According to r2SCAN+rVV10, the reaction Ge2H6(g) + H* → GeH3* + GeH4(g) (exchange with a surface group; the molecule's Ge atom gives one of its own H atoms to the leaving group, and takes the surface's) at a surface Si atom on strained Si(001)-2x1:H (+1.5% in-plane, negative for compression) (lateral cell area of 2.44 nm²) (remark: not checked against measurements) has an adsorption energy before reaction (negative if bound) of -0.37 eV, a reaction energy (from the separated reactants to the separated products) of -0.15 eV, a reaction energy (from the separated reactants to the adsorbed products, before desorption) of -0.36 eV and a desorption energy of the gaseous product of 0.21 eV.